Within r2SCAN, As substituting for Si at the Σ5 (001) twist grain boundary in diamond-cubic Si (substituting for Si 2.9 Å from the boundary plane, charge 0, one solute atom per 1.48 nm²) (remark: not checked against measurements; a carrier is delocalized, so it depends on the cell's size) is found to have a segregation energy ΔE<sub>seg</sub> from a bulk Si substitutional site (negative if bound) of -0.20 eV.